Computed values

amorphous In-Ga-Zn oxide (In:Ga:Zn = 3:2:1), O atom (neighbours Ga at 1.85 Å (which has 4 O), Zn at 1.90 Å (4 O), In at 2.17 Å (6 O)), defect-free, quenched sample 4, 1 eV broadening, energy scale calibrated to ZnO's measured peak by r2SCAN with half a core hole (remark: not checked against measurements; a learned potential made the glass) -> X-ray absorption cross-section σ at O K-edge peak 1 of 3 0.97 Mb, O K-edge absorption cross section at the 2nd of 3 peaks 1.01 Mb, O K-edge absorption cross section at the 3rd of 3 peaks 0.56 Mb